Simulation summary

rev-vdW-DF2 predicts that In in place of one Al atom 1.1 Å below the Al-terminated Al3Ta(110) surface (remark: this method missed its lab check on pure metals) has a substitution energy (In taken from gaseous InH3 minus 3/2 H2, Al returned to solid Al) of -1.31 eV and a segregation energy (from the like site 4.0 Å deep, negative if this site is favored) of -0.45 eV.
optB88-vdW on rev-vdW-DF2 geometries predicts that an ordered monolayer of the silanetriol C4H12O3Si (O-H* + R-Si(OH)3 → O-Si(OH)2R* + H2O, R = butyl) on α-cristobalite SiO<sub>2</sub>(101) surface with 4.9 single silanol groups per nm² (coverage 2.45 molecules nm⁻², 1 per surface cell) (remark: not checked against measurements; the silanes aren't cross-linked) has a reaction energy per molecule (from the uncoated surface and the gas, negative if favourable) of -1.30 eV.
DD-r2SCAN gives a vacancy on the C sublattice neighboring F on the C site in 4H-SiC (energetically preferred configuration in each charge state) (remark: not checked against measurements) a lowest principal value of the elastic dipole (positive if it expands the crystal) (charge 0) of -14.5 eV, a middle principal value of the elastic dipole (positive if it expands the crystal) (charge 0) of 13.1 eV and a highest principal value of the elastic dipole (positive if it expands the crystal) (charge 0) of 19.8 eV.
RPBE gives Cu at the Σ13 (510)[001] STGB in bcc Mo (solute concentration at the boundary of 1 atom/0.76 nm²) (remark: the same calculation in r2SCAN missed its lab check) a segregation energy from a substitutional site in bulk Mo (negative if bound) (most stable site) of -0.78 eV.
r2SCAN ΔSCF gives Hf on the In site neighboring Al on the Ga site in InGaZnO<sub>4</sub> [P2/m] (Ga and Zn ordered in rows, charge +1, on the In site with 6 O at 2.17 to 2.23 Å, atom: Al with 5 O at 1.81 to 2.00 Å, part of the defect) (remark: such values missed their lab check, which had only other elements) a core-level Al 2p binding-energy shift (relative to Al on Ga's site at charge 0) of 0.39 eV, an initial-state part of the Al 2p shift (relative to Al on Ga's site at charge 0) of 0.39 eV and a final-state (screening) part of the Al 2p shift (relative to Al on Ga's site at charge 0) of 0.00 eV.
r2SCAN+rVV10 gives the band of the bend of SiH bonded to two Cl and Si (the lower in wavenumber of 2 such; one mode per cell) at the reacting site after the step SiH2Cl2(g) → SiHCl2* + H* (at the two atoms of one dimer (bare Si and bare Si)) on clean Si0.25Ge0.75(001)-2×1 (A<sub>cell</sub> = 2.5 nm²) (remark: the product may have lower forms) a harmonic wavenumber of 743 cm-1 and a harmonic wavenumber with D in place of H of 579 cm-1.
PBEsol ΔSCF on r2SCAN+rVV10 geometries gives a Cl atom (bonded to Ti of the surface) of the adsorbed product of the step MoO2Cl* → MoO2* + Cl* (earlier: MoO2Cl2 dissociates at its bond to Cl) on clean anatase TiO<sub>2</sub>(101) (surface concentration Γ = 0.86 nm⁻²) (remark: its lab check passed, but had no case like this; the product may have lower forms) a core-level Cl 2p3/2 binding energy (from the vacuum level of the adsorbate-free surface, calibrated to one measured line) of 203.14 eV.
r2SCAN gives B on a lattice site in diamond-cubic Ge a distance from the B atom to its nearest neighbour, Ge (charge -1) of 2.16 Å and a displacement of the B atom from the lattice site (charge -1) of 0.04 Å.
PBEsol + Boltzmann transport with a constant mean free path predicts that YIr<sub>3</sub>B<sub>2</sub> [P6/mmm] (DFT-r2SCAN optimised crystal structure) (remark: the same calculation in r2SCAN missed its lab check; so anisotropic that a polycrystal's value can lie far from the mean) has an apparent carrier density from the size of the mean Hall coefficient at 295 K of 5.08 ×10²² cm⁻³ and a Hall mobility at 295 K per nm of mean free path of 0.804 cm²/(V s).
r2SCAN gives interstitial H neighboring F on the O site in monoclinic ZrO<sub>2</sub> [P2<sub>1</sub>/c] (charge 0, at a 3-fold site of O, C1 symmetry, atom: the defect's F, with 1 H, 3 Zr and 5 O as neighbours) a single-atom (Einstein) wavenumber (stiffest axis, with all other atoms held) of 438 cm-1, a single-atom (Einstein) wavenumber (middle axis, with all other atoms held) of 333 cm-1 and a single-atom (Einstein) wavenumber (softest axis, with all other atoms held) of 271 cm-1.
PBEsol (partly with r2SCAN force constants) + T-matrix and Boltzmann transport predicts that interstitial F in BN [F-43m] (charge -1, no free-carrier scattering, 1e20 defects/cm³) (remark: the same calculation in r2SCAN missed its lab check on dopants that give free carriers; the defect's scattering is probably a little low) has a lattice thermal conductivity at 300 K (free paths limited by boundaries to 20 nm) of 51.9 W/(m K), a lattice thermal conductivity at 300 K (free paths limited by boundaries to 100 nm) of 116 W/(m K) and a lattice thermal conductivity at 300 K (free paths limited by boundaries to 1000 nm) of 208 W/(m K).
PBEsol predicts that polar orthorhombic Hf<sub>0.5</sub>Zr<sub>0.5</sub>O<sub>2</sub> doped with 6.25% Al (cation-site basis) with both compensating (1.56%) and uncompensated (3.12%) vacancies on the O sites (zero stress, single Hf<sub>15</sub>Zr<sub>15</sub>Al<sub>2</sub>O<sub>61</sub> SQS, single domain, axis 1 ∥ long axis, axis 3 ∥ P (fluorite reference)) (remark: not checked against measurements) has an elastic constant C11 of 344 GPa, an elastic constant C22 of 365 GPa, an elastic constant C33 of 356 GPa, an elastic constant C23 of 125 GPa, an elastic constant C13 of 108 GPa and an elastic constant C12 of 137 GPa.
scalar-relativistic ωB97M-V predicts that an isolated neutral P–Co atom pair (pair energy minus the sum of the isolated-atom energies, lowest state found) (remark: not checked against measurements) has an interaction energy (0.5 Å apart) of 796.0 eV, an interaction energy (0.6 Å apart) of 459.9 eV, an interaction energy (0.7 Å apart) of 270.1 eV, an interaction energy (0.8 Å apart) of 153.8 eV, an interaction energy (0.9 Å apart) of 88.91 eV and an interaction energy (1 Å apart) of 53.18 eV.
rev-vdW-DF2 with HSE06 band edges gives F on S's site in 2H-MoS2 [P63/mmc] (with the pure elements as reservoirs) (remark: not checked against measurements) a formation energy with Fermi level in mid gap of -0.33 eV and a most stable charge with Fermi level in mid gap of 1 e.
r2SCAN gives an O atom (bonded to 1 In and 2 Ga at 1.81 to 2.12 Å) in amorphous mixed oxide of indium, gallium and zinc in the atomic proportions 1:4:1 (defect-free quenched configuration #2) (remark: such values missed their lab check; a learned potential made the glass) a quadrupole coupling C_Q of ¹⁷O of 5.30 MHz and a field-gradient asymmetry η of 0.59.
transition-state theory on optB88-vdW//r2SCAN+rVV10 predicts that the reaction O-H* + SiMe3(NMe2) → O-SiMe3* + HNMe2 (SiMe3(NMe2) = (dimethylamino)trimethylsilane) on β-Si<sub>3</sub>N<sub>4</sub>(0001) surface terminated with 6.0 OH nm⁻² and 6.0 NH nm⁻² (1.50 nm² slab cell, gas phase at 10 Pa) (remark: not checked against measurements; the slab has a lower form) has a Arrhenius activation energy of desorption of the gaseous product (250 °C) of 0.44 eV and a log10 of the rate constant of desorption of the gaseous product in s⁻¹ (250 °C) of 12.1.
PBEsol + Boltzmann transport with a constant mean free path gives LaAg<sub>2</sub>Si<sub>2</sub> [I4/mmm] (DFT-r2SCAN optimised crystal structure) (remark: the same calculation in r2SCAN missed its lab check) an apparent carrier density from the size of the mean Hall coefficient at 295 K of 1.39 ×10²² cm⁻³ and a Hall mobility at 295 K per nm of mean free path of 2.30 cm²/(V s).
transition-state theory on rev-vdW-DF2//r2SCAN+rVV10 predicts that the reaction imidazole → C3H3N2* + H* (by C-H scission, with the H going to the surface's N) on bare (100) face of TiN (1.16 nm² slab cell, gas phase at 10 Pa) (remark: this method missed its lab check on sticking probabilities; its electronic state is in doubt; the product can fall back, so it assumes a further step that takes 1 s; with estimated vibrations) has a log10 of the net rate per site in s⁻¹, ignoring competing reactions (150 °C) of -10.2, a log10 of the net rate per site in s⁻¹, ignoring competing reactions (250 °C) of -10.7, a log10 of the net rate per site in s⁻¹, ignoring competing reactions (350 °C) of -11.1 and a log10 of the net rate per site in s⁻¹, ignoring competing reactions (450 °C) of -11.3.
r2SCAN+rVV10 predicts that the clean W-terminated WC(0001) surface with an adsorbed Au_5 cluster (energetically best arrangement flat on the substrate) has a shortest Au-Au distance within the cluster of 2.85 Å, a shortest distance to a surface W atom of 2.68 Å, a net Bader charge on the cluster of -2.51 e, a net Hirshfeld spin moment on the cluster of 0.0 μB and an adhesion energy against the free cluster frozen in this shape (positive if bound) of 12.64 eV.
r2SCAN with HSE06 band edges predicts that C on the Ga site in ZB GaAs (remark: this method missed its lab check) has a highest stable charge of 1 e and a lowest stable charge of -1 e.
transition-state theory on PBE0-D3(BJ) with Lindemann falloff predicts that the gas-phase reaction AlH2(CH3) → AlH(CH2) + H2 (remark: the same calculation in ωB97M-V missed its lab check on main-group rates) has a log10 of the rate constant in s⁻¹ (300 °C, in 100 Pa of N2) of -13.2.
B3LYP-D4/C-PCM with no outer waters gives [Ti(C<sub>7</sub>H<sub>5</sub>O<sub>2</sub>)(OH)<sub>3</sub>(H<sub>2</sub>O)<sub>2</sub>]⁰(aq) (distorted octahedral, singlet, ligand bound by 1 carboxyl O; ligand, in any protonation state: benzoate) a bond length from Ti to the ligand's carboxyl O of 2.018 Å, a shortest bond length from Ti to hydroxide of 1.826 Å, a longest bond length from Ti to hydroxide of 1.846 Å, a shortest bond length from Ti to water of 2.196 Å and a longest bond length from Ti to water of 2.324 Å.
r2SCAN+rVV10 gives Gd-doped antipolar orthorhombic Pbca Hf<sub>0.5</sub>Zr<sub>0.5</sub>O<sub>2</sub> with 6.25% Gd on the cation sites and 1.56% charge-compensating O vacancies on the O sites (film constrained in plane to the (111) net of the polar phase, biaxially strained by -2%, own lowest-energy orientation, alloy modeled by one Hf<sub>15</sub>Zr<sub>15</sub>Gd<sub>2</sub>O<sub>63</sub> SQS) an effective coordination number of Gd of 6.4, a mean bond length of Gd of 2.271 Å, an effective coordination number of Hf of 6.8, a mean bond length of Hf of 2.119 Å, an effective coordination number of Zr of 6.7 and a mean bond length of Zr of 2.132 Å.
ωB97M-V//ωB97X-D3(BJ) predicts that the gas-phase dissociative electron attachment e⁻ + Pt(MeCp)Me2 → Pt(MeCp)Me + CH3⁻ (remark: not checked against measurements; a ground state's spin is unsure) has a thermochemical threshold energy at 0 K of 2.53 eV.
LC-ωPBE-D3(BJ)/SMD//B3LYP-D4 predicts that the aqueous cleavage of the Si-Si bond of SiH(SiH3)2-SiH3 (a cluster model of silicon) by water (helped by ethylenediamine) (3 further explicit waters, etchant at 1 mol/L, associative path) (remark: this method missed its lab check) has a Gibbs energy barrier at 25 °C (largest rise from the reactants or any minimum reached first) of 87.6 kJ/mol and a log10 of the Eyring rate per bond in s⁻¹ (25 °C, 1 mol/L of etchant) of -2.5.
RPBE//rev-vdW-DF2 gives CH<sub>3</sub>* on Rh(111) at an acac precoverage of 1.9 nm⁻² (1.57 nm² cell, acac: acetylacetonate) (remark: the same calculation in rev-vdW-DF2 missed its lab check on clean surfaces; the clean surface's cell may differ in width) a change in adsorption energy from the clean surface (positive if weaker) of 0.04 eV.
HSE06 gives self-trapped holes (a peroxide at charge +2) in amorphous In-Zn oxide (In:Zn = 1:1) (on atoms within a few Å of an O site at the top of the valence band, originally bonded to Zn at 1.90 Å, Zn at 1.92 Å, In at 2.13 Å) (remark: a learned potential made the glass; not checked against measurements, and a related check on crystals missed; one site in one model; includes a lasting rearrangement of the glass) a transition level below conduction band (+2/0) of 1.23 eV and a transition level above valence band (+2/0) of 0.72 eV.
rev-vdW-DF2 gives HCN on Si-terminated HfSi(210) (b < c < a setting) (remark: this method missed its lab check on binding energies) a harmonic free energy of adsorption at 10 Pa (200 °C) of -0.53 eV, a harmonic free energy of adsorption at 10 Pa (300 °C) of -0.27 eV and a harmonic free energy of adsorption at 10 Pa (400 °C) of -0.02 eV.
r2SCAN+rVV10 predicts that the etch step (*Si)Si(OH)3 + HF(g) → *SiH + SiF(OH)3(g) (HF breaking the last Si-Si back bond; once the site has reacted with 2 H2O) on Si(111) with one H on each top Si atom (A = 1.15 nm² per surface cell) has a Si-F distance at the transition state (a bond that the reaction forms) of 2.21 Å, a Si-H distance at the transition state (a bond that the reaction forms) of 1.83 Å, a F-H distance at the transition state (a bond that the reaction breaks) of 1.23 Å, a Si-Si distance at the transition state (a bond that the reaction breaks) of 2.78 Å and a lower bound on the transition state's imaginary frequency of 1012 cm-1.
LDA predicts that the perovskite phase of NaTaO<sub>3</sub> ((001)-oriented film under 0% biaxial strain, Pnma phase, pseudocubic axes with a ≤ b, single domain, constant strain, T = 0 K) (remark: the same calculation in r2SCAN+rVV10 missed its lab check; the soft mode is very sensitive to the pseudopotentials) has a mean static permittivity of 110, a static permittivity normal to the film of 108, a static permittivity along a of 110, a static permittivity along b of 111 and a static permittivity along c of 108.
LAK + Boltzmann transport with a constant relaxation time gives 1T-TiSe2 [P-3m1] (r2SCAN structure) (remark: the same calculation in r2SCAN missed its lab check on Hall coefficients for a constant mean free path; without dispersion, so weakly bound layers or chains may lie too far apart; it has a gap, or nearly one, in some functional, so may be no metal; the lattice has imaginary phonons at 295 K in one or more functionals; the mean Hall coefficient's sign depends on the scattering that is assumed; so anisotropic that a polycrystal's value can lie far from the mean) an ordinary weak-field Hall coefficient at 295 K (negative if electron-like) (field along a) of -47.3 ×10⁻¹⁰ m³/C, an ordinary weak-field Hall coefficient at 295 K (negative if electron-like) (field along c) of 266 ×10⁻¹⁰ m³/C and an ordinary weak-field Hall coefficient at 295 K (negative if electron-like) (averaged over directions) of 57.1 ×10⁻¹⁰ m³/C.
PBEsol ΔSCF on r2SCAN geometries predicts that a vacancy of O next to interstitial H in Si2N2O [Cmc21] (charge -1, atom: O with 2 Si at 1.62 to 1.64 Å, 3.4 Å from the defect) (remark: such values missed their lab check) has a core-level O 1s binding-energy shift (relative to the perfect crystal) of -0.72 eV.